Ca4AsS2Cl (space group I4/mmm) by DFT (r2SCAN) => volume 24 Å3/atom
VFe2Ni (space group R-3m), on the lattice of MnFe2Ni by DFT-PBEsol => lowest Γ-point phonon frequency excluding acoustic modes (imaginary reported as negative) 29.84 cm⁻¹
Ba4SnSiTe8 (space group Pm) by optB86b-vdW (remark: doubtful: it includes the strain energy of another functional's geometry) => ΔHf -1.1 eV atom⁻¹
Ga2Al2P3Sb (space group Amm2), on the lattice of Ga2Al2As3Sb by DFT (r2SCAN) => average nearest-neighbour interatomic distance 2.466 angstrom, P-site bond length averaged over the 4 nearest neighbours 2.474 angstrom
Ca5Mg3Si4 (space group P-43m) by DFT (r2SCAN) (remark: doubtful) => directionally averaged hole effective mass (harmonic mean) 2.955 mₑ
CdZn3Se3Te (space group Cm) by LAK (remark: doubtful: it includes the strain energy of another functional's geometry) => ΔHf -0.7 eV atom⁻¹
Ti2NP (space group R3m) by RPA@r²SCAN => ΔHf -1.4 eV atom⁻¹
HfAu (space group Pmma) by PET-OMat-S (machine-learned potential) => ΔHf -0.5 eV atom⁻¹
AlScGa (space group P63/mmc) by DFT (r2SCAN) => D_calc 4.391 g/cm^3, average nearest-neighbour interatomic distance 2.743 angstrom, lattice parameter a 4.671 angstrom, unit-cell edge length c 5.670 angstrom, Al-site bond length averaged over the 14 nearest neighbours 3.017 angstrom
Ga2SSe2 (space group Imm2) by DFT (r2SCAN) => directionally averaged hole effective mass (harmonic mean) 1.121 mₑ, polycrystalline shear modulus in the Voigt-Reuss-Hill approximation 22.49 GPa, Young's modulus (Voigt–Reuss–Hill average) 55.24 GPa, ν_VRH 0.228, isotropic aggregate VP 3.763 km s⁻¹
N3SO2F (space group Cc), at 0.5 GPa by r²SCAN+D3(BJ) (remark: without LO-TO splitting) => highest Γ-point phonon frequency 2280 cm⁻¹
Pt3Cd (space group Pm-3m), on the lattice of Pt3In by hybrid DFT (HSE06) (remark: without LO-TO splitting) => highest Γ-point phonon frequency 188 cm⁻¹